Computed values

## monoclinic CoNiRu [#8], +2.4% isotropic strain within the (100) plane
SevenNet-0 (machine-learned potential) results
average volume per atom: 12 Å³/atom